Simulation summary

NiPd3Se8 (C2/m) by r2SCAN+D3(BJ) → cell parameter a 9.795 Å, b 7.388 Å, lattice parameter c 8.059 Å, ρ 7.232 g/cm3, mean nearest-neighbour distance 2.447 Å, interaxial angle β in the conventional cell 127.3 degrees
Sn4GeTe5 (I4), In(Ge) defect, substitution level 1/4 by WC → calculated maximum bandgap in the neighbourhood of the Fermi energy 0.319 eV, calculated occupied-unoccupied gap 0.000 eV
CaBaSbBr (R-3m), neutral Sb(i) defect, cell size N_atoms = 32 by HSE06 hybrid DFT → calculated maximum bandgap in the neighbourhood of the Fermi energy 0.914 eV, calculated occupied-unoccupied gap 0.000 eV
Cd3Sn3WO12 (R3) by HSE06 hybrid DFT → calculated maximum bandgap in the neighbourhood of the Fermi energy 3.022 eV, calculated occupied-unoccupied gap 3.022 eV
Ga2Hf5N3 (R-3m), neutral V(Ga) defect, cell size N_atoms = 40 by r2SCAN meta-GGA → average outward relaxation of the first-neighbor shell around the defect -0.023 Å, maximum host-atom displacement 0.071 Å
Cd3Se2Te (Imm2), (010)-oriented surface, 6.6 Å thick by HISS → electron affinity χ 3.68 eV
Cu3FrS2 (P-3m1), neutral S(i) defect, 36 atoms per supercell, pure elements as reference by r2SCAN+D3(BJ)-ATM → formation enthalpy 0.59 eV
Cd4BeTe5 (Imm2), (100)-oriented surface, 8.9 Å thick by SevenNet-l3i5 (machine-learned potential) → surface energy per unit area 0.16 J/m2